R-3m PtCoO2(0001) on Amm2 BaTiO3(100), fit 2 was studied in r2SCAN+rVV10 with HSE06 band edges (remark: this method failed a lab check: a barrier's change between two metals on one substrate), where its Schottky barrier Φn equals 0.173 eV and its Schottky barrier Φp equals 3.34 eV.
Within r2SCAN+rVV10 with HSE06 band edges, Os(0001) on CaF2(111) (fluorite structure) is found to have a Schottky barrier Φn of 3.98 eV.
Ag(100)/Y2SiO5(10-1) was studied in r2SCAN+rVV10 with HSE06 band edges (remark: this method failed a lab check: a barrier's change between two metals on one substrate), where its Schottky barrier Φn equals 2.62 eV and its Schottky barrier Φp equals 3.94 eV.
Yb on Ga2AsP(001) was studied in r2SCAN with HSE06 band edges (remark: this method failed a lab check: a barrier's change between two contacts on one III–V crystal; this method failed a lab check: a barrier's change between two nitrides or other such compounds on Si or Ge), where its Schottky barrier Φn equals 0.532 eV and its Schottky barrier Φp equals 1.28 eV.
Within r2SCAN+rVV10 with HSE06 band edges, PdCoO2(01-12)/TiNiSn(110) (remark: this method failed a lab check: a barrier's change between two metals on one substrate) is found to have a Schottky barrier Φn of 0.144 eV and a Schottky barrier Φp of 0.451 eV.
Within r2SCAN+rVV10 with HSE06 band edges, Au(100)/Li3TaO4(010) (remark: this method failed a lab check: a barrier's change between two metals on one substrate) is found to have a Schottky barrier Φn of 2.68 eV and a Schottky barrier Φp of 3.48 eV.
Co(0001) on SiO2(001) (α-cristobalite structure) was studied in r2SCAN+rVV10 with HSE06 band edges, where its Schottky barrier Φn equals 3.42 eV.
a film of Pt(111) on SrO(001) was studied in r2SCAN+rVV10 with HSE06 band edges, where its Schottky barrier Φn equals 3.19 eV.
Zn(0001)/NaRhO2(0001) was studied in r2SCAN+rVV10 with HSE06 band edges (remark: this method failed a lab check: a barrier's change between two metals on one substrate), where its Schottky barrier Φn equals 2.09 eV and its Schottky barrier Φp equals 1.16 eV.
MoP(10-10)/monoclinic HfZrO4(001) [ferroelectric hafnia (100)], coincidence cell 2 was studied in r2SCAN+rVV10 with HSE06 band edges (remark: this method failed a lab check: a barrier's change between two metals on one substrate), where its Schottky barrier Φn equals 1.48 eV and its Schottky barrier Φp equals 4.24 eV.
ZrSiS(001)/Ge2As2Te5(0001), coincidence cell 2 was studied in r2SCAN+rVV10 with HSE06 band edges (remark: this method failed a lab check: a barrier's change between two metals on one substrate), where its Schottky barrier Φn equals 0.237 eV and its Schottky barrier Φp equals 0.215 eV.
Cr2AlC(0001)/AgScSe2(10-12), coincidence cell 3 was studied in r2SCAN+rVV10 with HSE06 band edges (remark: this method failed a lab check: a barrier's change between two metals on one substrate), where its Schottky barrier Φn equals 0.308 eV and its Schottky barrier Φp equals 1.04 eV.
CuTe(001)/LiF(100) was studied in r2SCAN+rVV10 with HSE06 band edges (remark: this method failed a lab check: a barrier's change between two metals on one substrate), where its Schottky barrier Φn equals 6.78 eV and its Schottky barrier Φp equals 5.07 eV.
P4/mmm TiAl(101) on Pnma SrCaSi(001) was studied in r2SCAN+rVV10 with HSE06 band edges (remark: this method failed a lab check: a barrier's change between two metals on one substrate), where its Schottky barrier Φn equals 0.569 eV and its Schottky barrier Φp equals 0.272 eV.
a PtTe2 contact to monolayer SnS was studied in r2SCAN+rVV10 with HSE06 band edges (remark: this method failed a lab check: a barrier's change between two contacts, against spectra), where its Schottky barrier Φn equals 1.15 eV and its Schottky barrier Φp equals 0.988 eV.
Al(100)/Te(10-10) was studied in r2SCAN+rVV10 with HSE06 band edges (remark: this method failed a lab check: a barrier's change between two metals on one substrate), where its Schottky barrier Φn equals 0.331 eV and its Schottky barrier Φp equals 0.0811 eV.
monolayer SnSe2 on Ir(111) was studied in r2SCAN+rVV10 with HSE06 band edges (remark: the sheet didn't stay whole; this method failed a lab check: a barrier's change between two contacts, against spectra), where its Schottky barrier Φn equals 0.465 eV and its Schottky barrier Φp equals 0.970 eV.
Within r2SCAN+rVV10 with HSE06 band edges, P6/mmm TaB2(10-11) on P63/mmc Al5C3N(0001) (remark: this method failed a lab check: a barrier's change between two metals on one substrate) is found to have a Schottky barrier Φn of 0.570 eV and a Schottky barrier Φp of 1.73 eV.
Within r2SCAN+rVV10 with HSE06 band edges, Ir(100)/YScO3(100), coincidence cell 2 (remark: this method failed a lab check: a barrier's change between two metals on one substrate) is found to have a Schottky barrier Φn of 3.00 eV and a Schottky barrier Φp of 3.30 eV.
RuO2(101)/monoclinic Al2O3(100) was studied in r2SCAN+rVV10 with HSE06 band edges (remark: this method failed a lab check: a barrier's change between two metals on one substrate), where its Schottky barrier Φn equals 3.88 eV and its Schottky barrier Φp equals 2.76 eV.
the RuO2/AlGaAs2(110) interface was studied in r2SCAN with HSE06 band edges (remark: this method failed a lab check: a barrier's change between two contacts on one III–V crystal; this method failed a lab check: a barrier's change between two nitrides or other such compounds on Si or Ge), where its Schottky barrier Φn equals 1.27 eV and its Schottky barrier Φp equals 0.473 eV.
Fm-3m Cu(100) on P-1 CaGe2O5(10-1) was studied in r2SCAN+rVV10 with HSE06 band edges (remark: this method failed a lab check: a barrier's change between two metals on one substrate), where its Schottky barrier Φn equals 1.81 eV and its Schottky barrier Φp equals 2.86 eV.
Within r2SCAN+rVV10 with HSE06 band edges, an Y(0001) contact to monolayer MoTe2 (remark: this method failed a lab check: a barrier's change between two contacts, against spectra) is found to have a Schottky barrier Φn of 0.703 eV and a Schottky barrier Φp of 0.673 eV.
Within r2SCAN+rVV10 with HSE06 band edges, P63/mmc Zn(0001) on Fm-3m Rb2Te(111) (remark: this method failed a lab check: a barrier's change between two metals on one substrate) is found to have a Schottky barrier Φn of 0.699 eV and a Schottky barrier Φp of 1.82 eV.